Calculated properties

When aqueous [Zn(C7H3NO4)(H2O)3] (octahedral, singlet, ligand bound by 2 carboxyl O and 1 ring N; ligand, in any protonation state: dipicolinate) is calculated with B3LYP-D4/C-PCM with 12 explicit outer waters, the mean bond length from Zn to the ligand's ring N is 2.093 Å, the mean bond length from Zn to the ligand's carboxyl O is 2.197 Å, the mean bond length from Zn to water is 2.125 Å, the number of hydrogen bonds donated to the outer waters is 6 and the number of hydrogen bonds accepted from the outer waters is 5. We ran B3LYP-D4/C-PCM with 12 explicit outer waters on aqueous [Zn(C10H8N2)(H2O)4]²⁺ (octahedral, singlet, ligand bound by 2 ring N; ligand, in any protonation state: 2,2′-bipyridine) and found that its mean bond length from Zn to the ligand's ring N is 2.149 Å, its mean bond length from Zn to water is 2.148 Å, its number of hydrogen bonds donated to the outer waters is 7 and its number of hydrogen bonds accepted from the outer waters is 1.